Computed values

Task: estimate the PBEsol result for ScAuAg2 [P4mm].
Answer: incompressibility 115 GPa